We ran RPA@r2SCAN on magnesium selenate (MgSeO4) (I-4, no. 82) and found that its formation enthalpy is -1.6 eV atom⁻¹. In experiments on MgSeO4 (phase not stated), the formation enthalpy is -968.51 kJ/mol (298 K). We ran HSE06 on TaCoRh (C2/m) and found that its formation enthalpy is -0.2 eV atom⁻¹.